Calculated properties

## NiTeF6 (space group R-3)
r²SCAN+U results
average volume per atom: 14.0 A^3/atom